First-principles data

With DFT-HSE06, we obtain for Sc on Hf's site next to Ti on Hf's site in HfO2 (Pca21) a metastable (4-/5-) level relative to the valence band maximum of 6.07 eV and a metastable (4-/5-) level's depth below the conduction band minimum of 0.02 eV.